C10H10BCl3CuF4N2S2 in P-1 by HSE06 → calculated band gap 3.00 eV
monoclinic PtNi2 in Pm by HSE06 → calculated band gap 0.00 eV
monoclinic Ni3Ag4Sb2O10 in C2/m by HSE06 → calculated band gap 2.04 eV
rhombohedral Mn4SbSe8 in R-3m by HSE06 → calculated band gap 0.00 eV
tetragonal InHgF in P4/nmm by HSE06 → calculated band gap 0.00 eV
Mn4OF6 in P63mc by HSE06 → calculated band gap 3.99 eV
trigonal TbPbKCl6 in P-31c by HSE06 (remark: 4f levels left out) → calculated band gap 5.60 eV
monoclinic VC2O6 in P2_1/c by HSE06 → calculated band gap 2.60 eV
Ca2CrN3 in P-1 by HSE06 → calculated band gap 2.05 eV
monoclinic Na3H2F in C2/c by HSE06 → calculated band gap 5.21 eV
TiCrMn in Imma by r2SCAN → calculated band gap 0.00 eV
monoclinic ReTl2Cl2F4 in C2/m by r2SCAN+rVV10 → calculated band gap 1.94 eV
triclinic C10H9NO2Se in P-1 by HSE06 → calculated band gap 3.28 eV
tetragonal AgPt3Pd12 in P4/mmm by r2SCAN → calculated band gap 0.00 eV
rhombohedral UK2RbF6 in R3 by HSE06 → calculated band gap 1.57 eV
rhombohedral Np3ScCs4S8 in R-3m by HSE06 → calculated band gap 1.10 eV